Calculated properties

| Compound | Space group | System | Theory | Remark | E_vac − EF [eV] |
|---|---|---|---|---|---|
| Al3AuPt2Zr3(10-10) | P-62m, No. 189 | thickness t = 11.8 Å | r2SCAN+SOC | - | 3.67 |
| AuMoV2 | - | (100)-oriented film, thickness: approx. 9 Å, indexing: ordered cell, substitution: Pt for outermost Au | r²SCAN | doubtful | 4.01 |
| SrCa3Zn2 | P4/mmm | (101) surface, 14.3 Å film | r2SCAN-L | - | 2.99 |
| CoZrGe(0 1 0) | Pnma, No. 62 | thickness t = 9.7 Å | r²SCAN | - | 4.29 |
| SnZr2(0 0 1) | I4/mmm, No. 139 | thickness t = 14.3 Å | GAM | - | 3.39 |
| CaCu2Al2 | P4/nmm | (100) surface, 8.3 Å film | PBEsol | - | 3.90 |
| AgAu8Pd2(0 0 1) | C2/m, No. 12 | thickness t = 12.3 Å | optB88-vdW | - | 4.94 |
| AgPd4(0 0 1) | Immm, No. 71 | thickness t = 20.8 Å | PBEsol | - | 5.08 |
| V2NiS4(0 0 1) | C2/m, No. 12 | thickness t = 10.4 Å | vdW-DF2 | - | 5.54 |
| MgCa4Sr(1 0 1) | P4/mmm, No. 123 | thickness t = 11.6 Å | MGGAC | - | 2.87 |
| tantalum carbosulfide (Ta2CS2) | - | atomically thin sheet | HSE06 | - | 5.50 |
| Ta8Rh | I4/mmm | (110) surface, 13.6 Å film | PBEsol | - | 4.87 |